Calculated properties

Mn2AsPS6, 2D sheet, under an in-plane biaxial strain of +6%
functional: HSE
remark: doubtful
work function: 6.4 eV

WV2S6 (tungsten vanadium sulfide), 2D sheet
functional: LDA
work function: 6.1 eV

NbWSe4 (niobium tungsten selenide), 2D sheet
functional: GGA-PBEsol
work function: 5.4 eV

cobalt(II) iodide, 2D sheet, at the lattice parameters of FeI2
functional: HSE
remark: doubtful: this k-mesh is coarse for a metal
work function: 5.5 eV